DFT results

Compound  Functional  Remark  Result
reaction CH2CO* + O* → CHCO* + OH* on the Ru(10-11) surface  harmonic transition-state theory on RPBE//rev-vdW-DF2  -  log10(k_f/s⁻¹) at 200 °C, per site at unit coverages 0.0; log10(k_f/s⁻¹) at 300 °C, per site at unit coverages 2.4; log10(k_f/s⁻¹) at 400 °C, per site at unit coverages 4.1; log10 of the reverse rate constant in s⁻¹ at 300 °C, per site at unit coverages 5.5
decomposition of surface-bound HCO to surface-bound CH and oxygen adatom on Mo(321)  harmonic transition-state theory on optB88-vdW//rev-vdW-DF2  the same calculation in rev-vdW-DF2 missed its lab check on barriers  200 °C forward rate constant, log10(k/s⁻¹) 11.0; 300 °C forward rate constant, log10(k/s⁻¹) 11.4; 400 °C forward rate constant, log10(k/s⁻¹) 11.7; log10 of the reverse rate constant in s⁻¹ at 300 °C, per site at unit coverages -3.0
the reaction CCCCC* → CCCC* + C* on Rh(211)  harmonic transition-state theory on optB88-vdW//rev-vdW-DF2  the same calculation in rev-vdW-DF2 missed its lab check on barriers  200 °C forward rate constant, log10(k/s⁻¹) 1.7; 300 °C forward rate constant, log10(k/s⁻¹) 3.8; 400 °C forward rate constant, log10(k/s⁻¹) 5.3; log10 of the reverse rate constant in s⁻¹ at 300 °C, per site at unit coverages -4.4